DFT results

crystal & case & method & remark & ground-state q_Bader(Ru) [e] & Ru Bader charge (core-hole state, incl. hole charge) [e] & Bader electron gain ΔN of the adsorbate in response to core ionization (overestimates the transferred charge) \\
\hline
bare Ru(0001) & Ru atom (bonded to H and 6 C, and to 3 Ru of the surface) of intact adsorbed RuCp2, coverage 0.99 per nm² & r2SCAN on r2SCAN+rVV10 geometries & partly dissociated, with a bond stretched by over 18% & 0.33 & 0.04 & 1.11 \\